Computed values

rev-vdW-DF2 predicts that L12 FePt3 (space group Pm-3m) (remark: not the ground state) has a density of states N(E) averaged over approximately E<sub>F</sub> ± 0.4 eV of 1.152 states/eV per atom, a spin polarization P close to the Fermi level of -41.99 % and a largest local magnetic moment (spin contribution) of 3.138 μ_B. Experimentally, it has an ordered moment of 3.3 μB (Cu3Au type, for Fe, 0 K, saturation moment). hybrid DFT (HSE06) gives Nb substituting for Ti (12-fold site) in Ti6Ga2C (space group P4/mmm) (1 in 24) a density of states N(E) averaged over approximately E<sub>F</sub> ± 0.4 eV of 0.656 states/eV per atom. WC predicts that Cd substituting for Mg (site 1 of 2) in Mg4Sc5Ni (space group P4/mmm) (25% Cd) has a density of states N(E) averaged over approximately E<sub>F</sub> ± 0.4 eV of 1.003 states/eV per atom. DFT (r2SCAN) predicts that Fe2ZnAl (space group I4/mmm) has a density of states N(E) averaged over approximately E<sub>F</sub> ± 0.4 eV of 0.530 states/eV per atom, a spin polarization P close to the Fermi level of -39.19 % and a largest local magnetic moment (spin contribution) of 2.674 μ_B.